Calculated properties

compound	space group	method	result
La₃Y₂Ga₃O₁₂	Ia-3d	DFT-r2SCAN	E above hull 0.0 meV atom⁻¹; cohesive energy (E_coh) 6.34 eV/atom; D_calc 5.85 g/cm³
Mg₈Pd₂Pt	Immm	DFT-r2SCAN	volume per atom 18.2 Å³/atom
Pd₂MnSi	Cmcm	DFT-r2SCAN	magnitude of the Mn quadrupole coupling constant 19.9 MHz; position of the highest-frequency peak in the manganese NQR spectrum 5.93 MHz; V_zz(Si) -2.59 ×10²¹ V/m²; EFG asymmetry parameter η at the Si site 0.57
Ca₄Rh₃	C2/c	DFT-r2SCAN	mean Bader atomic volume of calcium 16.2 Å^3; mean Bader atomic volume of rhodium 35.5 Å^3
NaAgSn₂Br₆	R3	r²SCAN+rVV10 shifted to the HSE06 gap	direct-transition absorption onset at α = 1 × 10⁴ cm⁻¹ 3.16 eV; calculated onset energy in excess of the band gap E_g 0.11 eV; direct-transition absorption onset at α = 10 × 10⁴ cm⁻¹ 3.43 eV; α at 589 nm (direct transitions only) 0.00 per μm; ideal solar cell efficiency for a 0.5 μm thick absorber with direct absorption only 3.0 %
AmMg₃P₃	P6₃/mmc	DFT-r2SCAN	calculated band gap with SOC 0.00 eV
Rb3Sc2TiTe6	C2/m	r²SCAN+rVV10	heat of formation -1.32 eV/atom
NaGaGe	P63/mmc	DFT-r2SCAN	single-crystal elastic constant C11 141 GPa; single-crystal elastic constant C12 37.3 GPa; single-crystal elastic constant C13 4.7 GPa; single-crystal elastic constant C33 36.5 GPa; single-crystal elastic constant C44 10.1 GPa